Simulation summary

Compound  Case  Method  Result
third transition state in the aqueous cleavage of the Ge-O bond of Ge(OH)3-OGe(OH)3 (a cluster model of GeO2) by water  4 further explicit waters, in pure water, associative path; at this point: H transfer  B3LYP-D4/C-PCM  Ge-O distance (bond to the leaving group) 1.992 Å; magnitude of the imaginary frequency 614 cm-1
the first intermediate in the aqueous cleavage of the Ge-O bond of Ge(OH)3-OSiH3 (a cluster model of SiGe's oxide) by oxalic acid  3 further explicit waters, etchant at 1 mol/L, associative path; at this point: adduct  B3LYP-D4/C-PCM  Ge-O distance (bond to the leaving group) 1.818 Å
third transition state in the aqueous cleavage of the Ge-O bond of Ge(OH)3-OSiH3 (a cluster model of SiGe's oxide) by acid hydrolysis with H3O⁺  4 further explicit waters, etchant at 1 mol/L, associative path; at this point: H transfer  B3LYP-D4/C-PCM  Ge-O distance (bond to the leaving group) 2.053 Å; magnitude of the imaginary frequency 546 cm-1
second transition state in the aqueous cleavage of the Ge-O bond of Ge(OH)3-OSiH3 (a cluster model of SiGe's oxide) by HF2⁻  6 further explicit waters, etchant at 1 mol/L, associative path; at this point: Ge-O breaks and H transfer  B3LYP-D4/C-PCM  Ge-O distance (bond to the leaving group) 2.479 Å; magnitude of the imaginary frequency 98 cm-1
first intermediate in the aqueous cleavage of the Ge-O bond of Ge(OH)3-OSiH3 (a cluster model of SiGe's oxide) by acid hydrolysis with H3O⁺  2 further explicit waters, etchant at 1 mol/L, associative path; at this point: adduct  B3LYP-D4/C-PCM  Ge-O distance (bond to the leaving group) 1.805 Å
first intermediate in the aqueous cleavage of the Ge-O bond of Ge(OH)3-OSiH3 (a cluster model of SiGe's oxide) by OH⁻  6 further explicit waters, etchant at 1 mol/L, associative path; at this point: adduct  B3LYP-D4/C-PCM  Ge-O distance (bond to the leaving group) 1.834 Å
first transition state in the aqueous cleavage of the Ge-O bond of Ge(OH)F2-OSiH3 (a cluster model of SiGe's oxide) by OH⁻  3 further explicit waters, etchant at 1 mol/L, associative path; at this point: Ge-O forms  B3LYP-D4/C-PCM  Ge-O distance (bond to the leaving group) 1.766 Å; magnitude of the imaginary frequency 43 cm-1; Ge-O distance (forming bond) 2.688 Å; angle between the forming bond and the bond to the leaving group 79 degrees
Int-1 of uncatalysed aqueous hydrolysis of Ge–O in the GeO2 model cluster Ge(OH)3–OGe(OH)3  2 further explicit waters, in pure water, associative path; at this point: adduct  B3LYP-D4/C-PCM  Ge-O distance (bond to the leaving group) 1.791 Å
third transition state in the aqueous cleavage of the Ge-O bond of GeF3-OSi(OH)3 (a cluster model of a silicate of Ge) by water  3 further explicit waters, in pure water, associative path; at this point: 2 H transfers  B3LYP-D4/C-PCM  Ge-O distance (bond to the leaving group) 1.964 Å; magnitude of the imaginary frequency 578 cm-1
second transition state in the aqueous cleavage of the Ge-O bond of Ge(GeH3)3-OGeH3 (a cluster model of germanium's native oxide) by HF2⁻  3 further explicit waters, etchant at 1 mol/L, associative path; at this point: Ge-F forms, Ge-O breaks and H transfer  B3LYP-D4/C-PCM  Ge-O distance (bond to the leaving group) 3.285 Å; magnitude of the imaginary frequency 56 cm-1; Ge-F distance (forming bond) 3.021 Å; angle between the forming bond and the bond to the leaving group 46 degrees
second saddle point on the path by which F⁻ cleaves the Ge–O bond of the GeO2 model compound Ge(OH)3-OGe(OH)3 in water  4 further explicit waters, etchant at 1 mol/L, associative path; at this point: H transfer  B3LYP-D4/C-PCM  Ge-O distance (bond to the leaving group) 1.930 Å; magnitude of the imaginary frequency 652 cm-1
reaction intermediate for cleavage of the Ge–O bond in GeH(SiH3)2-OH (SiGe cluster model) by HCl in aqueous solution  3 further explicit waters, etchant at 1 mol/L, its parts already together, associative path; at this point: adduct  B3LYP-D4/C-PCM  Ge-O distance (bond to the leaving group) 2.468 Å; Ge-Cl distance (new bond) 2.382 Å; angle between the new bond and the bond to the leaving group 174 degrees
gaseous Ge(OH)(iPr-amd)  name: (N,N'-diisopropylacetamidinato)(hydroxo)germanium  ωB97X-D3(BJ)  Ge-O distance 1.811 Å; shortest Ge-N distance (center to ligand) 2.058 Å; longest Ge-N distance (center to ligand) 2.065 Å; N-Ge-N angle 63 degrees; N-Ge-O angle 98 degrees